Simulation summary

- loss of one Cl atom from adsorbed NbCl3 to the surface, forming NbCl2* and Cl*, on Si-terminated NbSi2(10-12): optB88-vdW//rev-vdW-DF2 (remark: the same calculation in rev-vdW-DF2 missed its lab check; the surface itself rearranges) ETS − EIS, with the adsorbed reactant as initial state 0.44 eV
- one CH4 molecule on free-standing monolayer h-BN with a ten-atom hole (two fused rings) whose 8 rim atoms each carry one H, the relaxed defect's two sides differ, and one is called the upper: transition-state theory on rev-vdW-DF2 on r2SCAN+rVV10 geometries (remark: not checked against measurements; rough, by a factor of ten or more; no tunnelling) log10 of the number of permeation-barrier crossings per pore per second from feed gas at 1 bar and 25 °C 0.4, log10 of the number of permeation-barrier crossings per pore per second from feed gas at 1 bar and 400 °C 3.9
- zinc-blende Si0.5Ge0.5 (F-43m, cubic), interstitial H next to interstitial F, an ordered alloy, charge 0, C3v symmetry, local vibrational mode: the 3rd highest of 5, a bend or wag of H across its bonds to Ge and Si, 2-fold degenerate: RPBE at r2SCAN's lattice harmonic vibrational frequency (64-site supercell, single k-point) 429 cm⁻¹
- gas-phase dissociative ionization e⁻ + Sb2 → Sb⁺ + Sb + 2 e⁻, parent molecule: diantimony: r2SCAN-D4//ωB97X-D3(BJ) (remark: not checked against measurements; an atom's spin-orbit lowering may be too small) 0 K thermochemical threshold energy 11.60 eV
- GaF3(01-12) with one added GaF3 unit, reaction Ga* + 3 F* + 2 HCl(g) → GaFCl2(g) + 2 HF(g) at the added Ga atom (originally bonded to 6 F), 2.01 nm² cell: ωB97M-V//r2SCAN+rVV10 (remark: r2SCAN+rVV10 missed its lab check on which materials etch) overall ΔE per removed atom 1.98 eV
- α-cristobalite SiO2(101) with 4.9 single silanols per nm², reaction O-SiPh(OMe)2* + H2O → O-SiPh(OH)(OMe)* + MeOH (co-reactant's ligand exchange; following O-H* + SiPh(OMe)3 → O-SiPh(OMe)2* + MeOH; the grafted Si is bonded to one O of the surface), 1.63 nm² cell: ωB97M-V//r2SCAN+rVV10 (remark: r2SCAN+rVV10 missed its lab check on barriers; a higher saddle may lie on the way) Ea from the adsorbed state 1.38 eV, transition-state energy relative to the separated reactants 0.63 eV, reverse barrier from the adsorbed products 1.24 eV
- complex ion [Ir(NH3)4(H2O)2]⁴⁺ dissolved in water, geometry: octahedral, multiplicity: 2: ωB97M-V/SMD//B3LYP-D4 with no outer waters ε_HOMO -12.733 eV, LUMO energy level (E_LUMO, potentially a diffuse state) -4.120 eV, gas-to-solution transfer energy (continuum solvent model) -3307.2 kJ mol⁻¹, dipole moment relative to the centre of mass 1.91 D
- c-silicon, interstitial F next to a substitutional As atom, charge +1, spin 1/2, about Cs symmetry, nucleus: Si with 3 Si at 2.34 to 2.35 Å and 1 As at 2.39 Å, 3.44 Å from the atom with the most spin: DD-PBE0 on HSE06 geometries (remark: this charge is never the stable one; probably depends on the cell's size; the isotropic part lacks core polarization) isotropic part of the ²⁹Si hyperfine tensor -20.5 MHz, anisotropic ²⁹Si hyperfine constant b (A∥ = a + 2b) 0.22 MHz